1. amorphous Si3N4 with 4.3 F and 4.3 NH per nm², reaction HfCp(NMe2)3 → Hf(C5H5)(NMe2)2* + NMe2* (opening one of the surface's Si-N bonds; HfCp(NMe2)3 = (cyclopentadienyl)tris(dimethylamido)hafnium), 1.16 nm² cell: r2SCAN+rVV10 (remark: this method missed its lab check on barriers; a higher saddle may lie on the way; crowded by its periodic images; its edge-sharing tetrahedra may be unusually reactive; one patch of a glass that a learned potential made; the saddle covers only part of the step; the slab has a lower form) TS energy relative to separated reactants -0.77 eV
2. a-SiO2 with a surface OH coverage of 4.1 per nm², reaction O-H* + InCp → O-In* + CpH (InCp = (cyclopentadienyl)indium) at a full inhibitor layer of (dimethylamino)trimethylsilane (bound by SiMe3(NMe2) + H* → SiC3H9* + C2H7N; 2.8 per nm²), less one molecule per cell,, 1.45 nm² cell: ωB97M-V//r2SCAN+rVV10 (remark: not checked against measurements; one patch of a glass that a learned potential made; the slab has a lower form) TS energy relative to separated reactants 0.47 eV, activation barrier from the adsorbed state 1.13 eV, change in transition-state energy due to the inhibitor (inhibited − uninhibited, most favorable site on each) 0.32 eV, energy of the adsorbed products relative to the separated reactants -0.41 eV, reaction energy from the separated reactants to the separated products 0.14 eV
3. amorphous hydrogenated silicon carbonitride (a-SiCN:H) containing 39 at.% hydrogen (Si36N22C28H54 model), reaction Si-C + HF → Si-F + H-C of one molecule with one Si-C bond, at one 1.91 Å bond picked as typical, with the attacked Si bonded to 1 N and 3 C, and the leaving C to 4 Si at angles of 99°, 102° and 108° to the bond: r2SCAN on r2SCAN+rVV10 geometries (remark: barely checked against measurements; the glass is a bond-switching model; probably about 0.2 eV too low, to judge by coupled cluster on molecules) ETS (vs. free gas + empty glass) 1.77 eV, activation energy Ea from the lowest-energy pre-reaction state at the bond 2.03 eV
4. clean TiN(100), reaction Ru(EtCp)(dmpd) → Ru(EtCp)* + dmpd* (Ru(EtCp)(dmpd) = (2,4-dimethylpentadienyl)(ethylcyclopentadienyl)ruthenium) at a full inhibitor layer of butylphosphonic acid (bound by BuPO3H2 → PC4H10O3* + ½ H2; 5.6 per nm²), 1.78 nm² cell: rev-vdW-DF2//r2SCAN+rVV10 (remark: not checked against measurements; a structure isn't fully relaxed; a surface atom is drawn up, over an unknown barrier; from a constrained structure, not a true saddle; its electronic state is in doubt) TS energy relative to separated reactants 10.88 eV, activation barrier from the adsorbed state 11.28 eV, change in transition-state energy due to the inhibitor (inhibited − uninhibited, most favorable site on each) 10.50 eV
5. hydroxylated m-ZrO2(-111) with 4.5 bridging OH/nm², reaction [C4H10O3P]H* + Ru(EtCp)2 → [C4H10O3P]Ru(EtCp)* + EtCpH (Ru(EtCp)2 = bis(ethylcyclopentadienyl)ruthenium) at a full inhibitor layer of butylphosphonic acid (bound by BuPO3H2 + OH* → PC4H10O3* + H2O; 4.5 per nm²), 1.33 nm² cell: HSE06-D3(BJ)//r2SCAN+rVV10 (remark: not checked against measurements; the reference layer relaxed to a lower form) TS energy relative to separated reactants 2.54 eV, activation barrier from the adsorbed state 3.32 eV, energy of the adsorbed products relative to the separated reactants 1.63 eV, reaction energy from the separated reactants to the separated products 2.48 eV
6. amorphous HfO2 with 6.7 OH per nm², reaction O-H* + Hf(MeCp)2Me2 → O-Hf(MeCp)2Me* + CH4 (Hf(MeCp)2Me2 = dimethylbis(methylcyclopentadienyl)hafnium) at a full inhibitor layer of aniline (bound by aniline + OH* → C6H6N* + H2O; 4.2 per nm²), less one molecule per cell,, 1.19 nm² cell: rev-vdW-DF2//r2SCAN+rVV10 (remark: not checked against measurements; a surface atom is drawn up, over an unknown barrier; an unconfirmed saddle; one patch of a glass that a learned potential made) TS energy relative to separated reactants 1.44 eV, activation barrier from the adsorbed state 2.16 eV, change in transition-state energy due to the inhibitor (inhibited − uninhibited, most favorable site on each) 1.73 eV
7. a-Al2O3 with a surface OH coverage of 7.2 per nm², reaction [C5HF6O2]* + MoCl5 → Cl* + [C5HF6O2]MoCl4* at a full inhibitor layer of hexafluoroacetylacetone (enol) (bound by Hhfac + OH* → C5HO2F6* + H2O; 2.7 per nm²), 1.11 nm² cell: HSE06-D3(BJ)//r2SCAN+rVV10 (remark: not checked against measurements; from a constrained structure, not a true saddle; one patch of a glass that a learned potential made; the slab has a lower form) TS energy relative to separated reactants 3.58 eV, activation barrier from the adsorbed state 4.04 eV
8. clean ruthenium (0001) surface, reaction Ta(NMe2)5 → C10H29N5Ta* + H* (by C-H scission; Ta(NMe2)5 = pentakis(dimethylamido)tantalum) at a full inhibitor layer of butanethiol (bound by BuSH → C4H9S* + ½ H2; 5.7 per nm²), less one molecule per cell,, 1.57 nm² cell: r2SCAN+rVV10 (remark: not checked against measurements; from a constrained structure, not a true saddle) TS energy relative to separated reactants 3.55 eV, activation barrier from the adsorbed state 4.24 eV, change in transition-state energy due to the inhibitor (inhibited − uninhibited, most favorable site on each) 5.69 eV
9. hydrogenated amorphous silicon carbide (SiC:H) with 42% H (modelled as Si40C44H60), reaction Si-CH3 + H2O → Si-OH + CH4 of one molecule with one Si-CH3 bond, mean over 3 typical bonds: r2SCAN+rVV10 (remark: barely checked against measurements; the glass is a bond-switching model; probably about 0.2 eV too low, to judge by coupled cluster on molecules) ETS (vs. free gas + empty glass) 2.16 eV, activation energy Ea from the lowest-energy pre-reaction state at the bond 2.39 eV
10. clean tungsten (110) surface, reaction SiH3(NSi2H6) → SiH2(NSi2H6)* + H* at a full inhibitor layer of (dimethylamino)trimethylsilane (bound by SiMe3(NMe2) → SiC5H14N* + ½ H2; 2.0 per nm²), less one molecule per cell,, 1.48 nm² cell: optB88-vdW//r2SCAN+rVV10 (remark: not checked against measurements) TS energy relative to separated reactants -5.39 eV, activation barrier from the adsorbed state 0.06 eV, change in transition-state energy due to the inhibitor (inhibited − uninhibited, most favorable site on each) -0.02 eV, energy of the adsorbed products relative to the separated reactants -5.76 eV
11. OH-terminated a-MoO3 (4.1 OH/nm²) as a model for molybdenum native oxide, reaction [C2H3O2]* + HfCl4 → Cl* + [C2H3O2]HfCl3* at a full inhibitor layer of acetic acid (bound by AcOH + OH* → C2H3O2* + H2O; 4.1 per nm²), 1.46 nm² cell: optB88-vdW//r2SCAN+rVV10 (remark: not checked against measurements; a lower path may exist; a structure isn't fully relaxed; from a constrained structure, not a true saddle; one patch of a glass that a learned potential made; other bonds change too; the reference layer relaxed to a lower form) TS energy relative to separated reactants -0.43 eV, activation barrier from the adsorbed state 0.82 eV
12. bare Pt(111), reaction MoO2Cl2 → MoO2Cl* + Cl* at a full inhibitor layer of trimethoxy(propyl)silane (bound by Si(nPr)(OMe)3 → SiC6H15O3* + ½ H2; 1.8 per nm²), less one molecule per cell,, 1.67 nm² cell: optB88-vdW//r2SCAN+rVV10 (remark: not checked against measurements; an unconfirmed saddle) TS energy relative to separated reactants -1.80 eV, change in transition-state energy due to the inhibitor (inhibited − uninhibited, most favorable site on each) -0.69 eV
13. clean cobalt (0001) surface, reaction [C4H9S]* + Ru(EtCp)2 → EtCp* + [C4H9S]Ru(EtCp) (Ru(EtCp)2 = bis(ethylcyclopentadienyl)ruthenium) at a full inhibitor layer of butanethiol (bound by BuSH → C4H9S* + ½ H2; 6.1 per nm²), 1.47 nm² cell: optB88-vdW//r2SCAN+rVV10 (remark: not checked against measurements; a structure isn't fully relaxed; a surface atom is drawn up, over an unknown barrier; an inhibitor lifts off the surface, over an unknown barrier; from a constrained structure, not a true saddle) TS energy relative to separated reactants 6.22 eV, activation barrier from the adsorbed state 6.91 eV
14. clean copper (111) surface, reaction Hf(NMe2)4 → Hf(NMe2)3* + NMe2* (Hf(NMe2)4 = tetrakis(dimethylamido)hafnium) at a full inhibitor layer of pyridine (bound by pyridine → C5H4N* + ½ H2; 4.7 per nm²), less one molecule per cell,, 1.48 nm² cell: rev-vdW-DF2//r2SCAN+rVV10 (remark: not checked against measurements; from a constrained structure, not a true saddle; the inhibitors move aside, over an unknown barrier) TS energy relative to separated reactants 2.11 eV, activation barrier from the adsorbed state 2.89 eV
15. hydroxylated (0001) surface of wurtzite-type ZnO, bearing 5.6 bridging OH groups per square nanometre, reaction O-H* + SiH3(NiPr2) → O-SiH3* + HNiPr2 (first ligand exchange), 1.08 nm² cell: r2SCAN+rVV10 (remark: this method missed its lab check on barriers; a barrierless path may exist; the polar slab has an unscreened field) transition state energy with respect to the isolated reactants -1.15 eV, reverse activation barrier measured from the adsorbed final state 0.05 eV
16. bare C54 TiSi2(001) surface, reaction aniline → C6H6N* + H* (by C-H scission), 1.57 nm² cell: RPBE//r2SCAN+rVV10 (remark: r2SCAN+rVV10 missed its lab check on barriers; the slab has a lower form) TS energy relative to separated reactants 1.04 eV
17. Ge(111), with one H on each top Ge atom, etch step (*Ge)3Ge(OH) + HF(g) → (*Ge)2GeF(OH) + *GeH (HF breaking the Ge-Ge back bond), 1.25 nm² cell: rev-vdW-DF2//r2SCAN+rVV10 (remark: r2SCAN+rVV10 missed its lab check on barriers; a structure isn't fully relaxed) barrier height relative to the separated reactants 1.53 eV
18. native copper oxide modeled as Cu2O(100) with 5.6 bridging OH nm⁻², reaction [C6H6N]* + MoCl5 → Cl* + [C6H6N]MoCl4 at a full inhibitor layer of aniline (bound by aniline + OH* → C6H6N* + H2O; 4.2 per nm²), less one molecule per cell,, 1.43 nm² cell: rev-vdW-DF2//r2SCAN+rVV10 (remark: not checked against measurements; a structure isn't fully relaxed; from a constrained structure, not a true saddle) TS energy relative to separated reactants 0.21 eV
19. clean molybdenum (110) surface, reaction MoO2Cl2 → MoOCl2* + O* at a full inhibitor layer of CF3COOH (bound by CF3COOH → C2OF3* + O* + ½ H2; 3.9 per nm²), 1.54 nm² cell: r2SCAN+rVV10 (remark: not checked against measurements; its electronic state is in doubt) TS energy relative to separated reactants -1.57 eV, activation barrier from the adsorbed state 0.36 eV, change in transition-state energy due to the inhibitor (inhibited − uninhibited, most favorable site on each) 3.59 eV
20. AlN(0001) slab in which three of every four top aluminum atoms carry NH2 and the fourth carries NH3, reaction N-H* + butanal → N-(butanal·H)*, 1.00 nm² cell: ωB97M-V//r2SCAN+rVV10 (remark: r2SCAN+rVV10 missed its lab check on barriers; the polar slab has an unscreened field) TS energy relative to separated reactants 0.35 eV
21. organosilicate glass (SiCOH) with 25% of its bridges as Si-CH2-Si (Si32C16O48H32 model), reaction Si-O + HF → Si-F + H-O of one molecule with one Si-O bond, at one 1.62 Å bond picked for a low product, with the attacked Si bonded to 4 O, and the leaving O to 2 Si at an angle of 162° to the bond: r2SCAN on r2SCAN+rVV10 geometries (remark: barely checked against measurements; the glass is a bond-switching model; probably about 0.2 eV too low, to judge by coupled cluster on molecules) ETS (vs. free gas + empty glass) 0.76 eV, activation energy Ea from the lowest-energy pre-reaction state at the bond 1.04 eV
22. H-containing amorphous SiBCN (8 at.% H, simulated as Si28B24N54C8H10), reaction Si-C + NH3 → Si-NH2 + H-C of one molecule with one Si-C bond, at one 1.88 Å bond picked as typical, with the attacked Si bonded to 3 N and 1 C, and the leaving C to 1 B and 3 Si at angles of 77°, 99° and 115° to the bond: PBE0-D3(BJ) on r2SCAN+rVV10 geometries (remark: barely checked against measurements; the glass is a bond-switching model; other bonds change too; this glass's gap and easiest reactions may be those of defects; probably about 0.2 eV too low, to judge by coupled cluster on molecules; the highest of 2 saddles; the H passes by way of another atom; a higher saddle may lie on the way; the search may have missed a lower form; counted from a lower form of the glass) ETS (vs. free gas + empty glass) 2.95 eV
23. amorphous SiOCN with 11% H (modelled as Si40O40N18C10H14), reaction Si-C + NH3 → Si-NH2 + H-C of one molecule with one Si-C bond, at one 1.98 Å bond picked for a low transition state and for a low product, with the attacked Si bonded to 2 O, 1 N and 1 C, and the leaving C to 2 H and 2 Si at angles of 97°, 109° and 140° to the bond: PBE0-D3(BJ) on r2SCAN+rVV10 geometries (remark: barely checked against measurements; the glass is a bond-switching model; probably about 0.2 eV too low, to judge by coupled cluster on molecules) ETS (vs. free gas + empty glass) 0.14 eV
24. glassy Al3O3N, reaction Al-O + H2O → Al-OH + H-O of one molecule with one Al-O bond, at one 1.79 Å bond picked as typical, with the attacked Al bonded to 2 O and 2 N, and the leaving O to 3 Al at angles of 89° and 131° to the bond: rev-vdW-DF2 on r2SCAN+rVV10 geometries (remark: barely checked against measurements; a learned potential made the glass; probably about 0.2 eV too low, to judge by coupled cluster on molecules; the search is unsure in glasses with a metal; the attacked bond doesn't fully break) ETS (vs. free gas + empty glass) 1.91 eV
25. a-Ta2O5 with a surface OH coverage of 4.7 per nm², reaction O-H* + Hf(NMe2)4 → O-Hf(NMe2)3* + HNMe2 (Hf(NMe2)4 = tetrakis(dimethylamido)hafnium) at a full inhibitor layer of butylphosphonic acid (bound by BuPO3H2 + OH* → PC4H10O3* + H2O; 4.7 per nm²), less one molecule per cell,, 1.27 nm² cell: rev-vdW-DF2//r2SCAN+rVV10 (remark: not checked against measurements; a lower path may exist; from a constrained structure, not a true saddle; one patch of a glass that a learned potential made; the reference layer relaxed to a lower form; the slab has a lower form) TS energy relative to separated reactants 4.56 eV, activation barrier from the adsorbed state 5.28 eV